monoclinic Hf0.5Zr0.5O2, space group P21/c, doped with gadolinium (6.25% of cation sites) and containing 1.56% compensating oxygen vacancies, coherent with the (001) plane of the polar phase at -1% biaxial strain, in its own most stable orientation, one SQS supercell (Hf15Zr15Gd2O63)
functional: r2SCAN+rVV10
effective coordination number of Gd: 6.8
mean bond length of Gd: 2.281 Å
effective coordination number of Hf: 6.5
mean bond length of Hf: 2.113 Å
effective coordination number of Zr: 6.6
mean bond length of Zr: 2.127 Å

stepped (0001) surface of 4H-SiC (bilayer step height), all other surface sites capped by H, reaction PH3(g) → PH2* + H* (dissociative adsorption; PH2 goes to the Si atom and H to the C atom) at an atom of a step's edge and a top atom bonded to it (bare C and bare Si), 2.62 nm² simulation cell
functional: transition-state theory on r2SCAN+rVV10
remark: this method missed its lab check on barriers
log10 of the rate of crossing the barrier in s⁻¹ (from the gas at 1 Torr, per free site, 1100 °C): 4.0
log10 of the rate of crossing the barrier in s⁻¹ (from the gas at 1 Torr, per free site, 1350 °C): 3.9
log10 of the rate of crossing the barrier in s⁻¹ (from the gas at 1 Torr, per free site, 1600 °C): 3.9
log10 of the rate constant of crossing the barrier in s⁻¹ (from the adsorbed state, 1100 °C): 10.2
log10 of the rate constant of crossing the barrier in s⁻¹ (from the adsorbed state, 1350 °C): 10.6
log10 of the rate constant of crossing the barrier in s⁻¹ (from the adsorbed state, 1600 °C): 10.8

4-atom Rh nanocluster on a single-layer 1T-SnS2 nanosheet, unreacted on the surface
functional: DFT (PBEsol)
remark: the same calculation in r2SCAN+rVV10 missed its lab check; rests on an intact structure that is metastable against reacting with the surface; the flat form isn't level
energy of the heaped or upright form less the flat-lying form: 1.78 eV

free-standing monolayer 1H-MoS2 with one S vacancy in the upper face, in a periodic sheet of 80 atoms
functional: r2SCAN+rVV10
net spin moment: 0.00 μB
radius of the widest straight channel through the sheet (to the nuclei): 1.77 Å
largest displacement of an atom as the defect relaxes: 0.10 Å

bare C54-TiSi2(001), surface Si atom (bonded to 2 Si and 4 Ti, and to O of the adsorbate; level with the adsorbate-free surface's top heavy atom) beside intact adsorbed O2, coverage 0.64 per nm²
functional: RPBE ΔSCF on r2SCAN+rVV10 geometries
remark: its lab check passed, but had no case like this; the thin slab distorts; the surface is metastable, as it has a lower form; at best metastable, as a reacted form is lower
core-level Si 2p3/2 binding energy (from the Fermi level, calibrated to one measured line): 99.84 eV
core-level Si 2p3/2 binding-energy shift (relative to the substrate's own line): 0.76 eV

bare (111) face of platinum, 3-hexyne adsorbed, 1.07 nm² periodic slab model
functional: transition-state theory on rev-vdW-DF2//r2SCAN+rVV10
remark: this method missed its lab check on desorption; its electronic state is in doubt
Arrhenius activation energy of molecular desorption (250 °C): 2.79 eV
log10 of the rate constant of molecular desorption in s⁻¹ (150 °C): -14.4
log10 of the rate constant of molecular desorption in s⁻¹ (250 °C): -8.0
log10 of the rate constant of molecular desorption in s⁻¹ (350 °C): -3.7
log10 of the rate constant of molecular desorption in s⁻¹ (450 °C): -0.6

hcp Ru(0001) with a flat, clean surface, primitive surface cell
functional: r2SCAN + Boltzmann transport
remark: this method missed its lab check
diffuseness 1 - p of electron scattering (share of drift momentum lost, 0 if specular): 0.034
added resistivity times thickness per surface of a thick film: 0.24 μΩ cm nm
diffuseness 1 - p of electron scattering (share of drift momentum lost, 0 if specular) (before relaxation): 0.035
added resistivity times thickness per surface of a thick film (if it were fully diffuse): 7.15 μΩ cm nm

Ti-site-substituted CaTiO3 in the perovskite structure (1 Si per 8 f.u.), P-1 structure at its equilibrium lattice parameters
functional: r2SCAN+rVV10
remark: not checked against measurements
largest displacement of O from its ideal site: 0.47 Å